Computed values

With r2SCAN+rVV10, we obtain for a shorted capacitor of tetragonal (P4mm) PbTiO3 (001) between Pt(001) electrodes (17 cation planes thick, ending in TiO2, fcc Pt strained to fit the film, abrupt single-domain model, with Al in place of all the outermost cations at its top interface, polarized toward the top interface, planes counted from the interface that the polarization points away from) (remark: not checked against measurements) a DOS(EF) of cation plane 7 of 2.6e-06 per eV per cation, a DOS(EF) of cation plane 8 of 1.9e-06 per eV per cation, a DOS(EF) of cation plane 9 of 2.9e-06 per eV per cation, a DOS(EF) of cation plane 10 of 1.6e-05 per eV per cation, a DOS(EF) of cation plane 11 of 0.00016 per eV per cation and a DOS(EF) of cation plane 12 of 0.00016 per eV per cation.
Calculations on a shorted capacitor of polar (Pca21) HfO2 (001) between Ti-ended TiN(111) electrodes (8 cation planes thick, rock-salt TiN strained to fit the film, abrupt single-domain model, polarization counted from cubic fluorite, polarized from bottom to top, with one O moved from the film's outermost layer into the electrode at the bottom interface, one per 79 Å², neutral cell, planes counted from the interface that the polarization points away from) with r2SCAN+rVV10 (remark: not checked against measurements; an electrode reconstructed; the defect may be spread over several sites) yield a DOS(EF) of cation plane 7 of 0.019 per eV per cation and a DOS(EF) of cation plane 8 of 0.30 per eV per cation.
Calculations on a shorted capacitor of polar (Pca21) Hf0.5Zr0.5O2 (001) between O-ended RuO2(100) electrodes (8 cation planes thick, ordered alloy, rutile RuO2 strained to fit the film, abrupt single-domain model, polarization counted from cubic fluorite, with 1/2 O removed for each outermost cation at its top interface, polarized away from the top interface, planes counted from the interface that the polarization points away from) with r2SCAN+rVV10 (remark: not checked against measurements) yield a DOS(EF) of cation plane 7 of 0.0023 per eV per cation and a DOS(EF) of cation plane 8 of 0.045 per eV per cation.
With r2SCAN+rVV10, we obtain for the short-circuited TiN(111)/wz-AlN(0001)/TiN(111) heterostructure with each electrode terminated by its Ti plane (8 cation planes thick, rock-salt TiN strained to fit the film, abrupt single-domain model, with 1/3 N added for each outermost cation at its top interface, polarized toward the top interface, planes counted from the interface that the polarization points away from) (remark: not checked against measurements) a DOS(EF) of cation plane 7 of 0.0011 per eV per cation and a DOS(EF) of cation plane 8 of 0.011 per eV per cation.
With r2SCAN+rVV10, we obtain for wurtzite Zn₀.₆₇Mg₀.₃₃O(0001) sandwiched between short-circuited Hf(0001) electrodes (film 8 cation planes thick, ordered alloy, zigzag chains of the rarer cation, hcp Hf coherently strained to the film, one domain, plane 1 next to the interface the polarization points away from) (remark: not checked against measurements; an interface reacted) a DOS(EF) of cation plane 7 of 0.043 per eV per cation and a DOS(EF) of cation plane 8 of 0.096 per eV per cation.
Calculations on the TaN/o-Hf₀.₅Zr₀.₅O₂/TaN stack in short circuit ((001)-oriented Pca2_1 film, Ta-terminated (111) electrodes) (8 cation planes thick, ordered alloy, rock-salt TaN strained to fit the film, abrupt single-domain model, polarization counted from cubic fluorite, with 1/2 H added for each outermost cation at its top interface, polarized toward the top interface, planes counted from the interface that the polarization points away from) with r2SCAN+rVV10 (remark: not checked against measurements; an electrode reconstructed) yield a DOS(EF) of cation plane 7 of 0.057 per eV per cation and a DOS(EF) of cation plane 8 of 0.20 per eV per cation.
Calculations on the Pt(001)/P4mm-BaTiO₃(001)/Pt(001) junction in short circuit (17 cation planes (TiO₂ termination), fcc Pt in-plane strained to match the film, abrupt single-domain, top-side terminal cations entirely replaced by Nb, P away from the bottom interface, planes counted from that bottom interface) with r2SCAN+rVV10 (remark: not checked against measurements) yield a DOS(EF) of cation plane 7 of 1.2e-05 per eV per cation, a DOS(EF) of cation plane 8 of 1.5e-07 per eV per cation, a DOS(EF) of cation plane 9 of 1.9e-06 per eV per cation, a DOS(EF) of cation plane 10 of 3.5e-08 per eV per cation, a DOS(EF) of cation plane 11 of 2.2e-05 per eV per cation and a DOS(EF) of cation plane 12 of 5.1e-07 per eV per cation.
Calculations on the short-circuited TaN(111)/wz-Al₀.₈₆Sc₀.₁₄N(0001)/TaN(111) heterostructure with each electrode terminated by its Ta plane (t = 8 cation layers, ordered zigzag chains of minority cations, TaN (B1) strained to film, monodomain, abrupt interfaces, layers numbered along +P) with r2SCAN+rVV10 (remark: not checked against measurements; an electrode reconstructed) yield a DOS(EF) of cation plane 7 of 0.0015 per eV per cation and a DOS(EF) of cation plane 8 of 0.010 per eV per cation.
Calculations on a short-circuited W(110)/Hf₀.₅Zr₀.₅O₂(001)/W(110) capacitor with a polar Pca2_1 film (8 cation planes, ordered alloy film, bcc W strained in-plane to the film, monodomain with abrupt interfaces, P from cubic fluorite, up-polarized (bottom to top), one interstitial H between planes 4 and 5 of cations from the bottom, density one per 79 Å², neutral cell, planes numbered from the interface P points away from) with r2SCAN+rVV10 (remark: not checked against measurements) yield a DOS(EF) of cation plane 7 of 0.0081 per eV per cation and a DOS(EF) of cation plane 8 of 0.22 per eV per cation.
With r2SCAN+rVV10, we obtain for a shorted capacitor of wurtzite Al0.67Sc0.33N (0001) between Mo(110) electrodes (8 cation planes thick, ordered alloy with zigzag chains of the rarer cation, bcc Mo strained to fit the film, abrupt single-domain model, polarized from bottom to top, with one N moved from the film's outermost layer into the electrode at the bottom interface, one per 83 Å², neutral cell, planes counted from the interface that the polarization points away from) (remark: not checked against measurements) a DOS(EF) of cation plane 7 of 0.011 per eV per cation and a DOS(EF) of cation plane 8 of 0.053 per eV per cation.
With r2SCAN+rVV10, we obtain for a shorted capacitor of tetragonal (P4mm) PbZr0.5Ti0.5O3 (001) between Ni-ended NiAl(001) electrodes (17 cation planes thick, ending in (Zr,Ti)O2, ordered alloy, CsCl-type NiAl strained to fit the film, abrupt single-domain model, planes counted from the interface that the polarization points away from) (remark: not checked against measurements) a DOS(EF) of cation plane 7 of 2.2e-06 per eV per cation, a DOS(EF) of cation plane 8 of 5.2e-07 per eV per cation, a DOS(EF) of cation plane 9 of 7.5e-07 per eV per cation, a DOS(EF) of cation plane 10 of 1.3e-06 per eV per cation, a DOS(EF) of cation plane 11 of 1.6e-05 per eV per cation and a DOS(EF) of cation plane 12 of 3e-05 per eV per cation.
Calculations on a short-circuited V(110)/Hf₀.₅Zr₀.₅O₂(001)/V(110) capacitor with a polar Pca2_1 film (8 cation planes thick, ordered alloy, bcc V strained to fit the film, abrupt single-domain model, polarization counted from cubic fluorite, polarized from bottom to top, with one O moved from the film's outermost layer into the electrode at the bottom interface, one per 79 Å², neutral cell, planes counted from the interface that the polarization points away from) with r2SCAN+rVV10 (remark: not checked against measurements) yield a DOS(EF) of cation plane 7 of 0.034 per eV per cation and a DOS(EF) of cation plane 8 of 0.31 per eV per cation.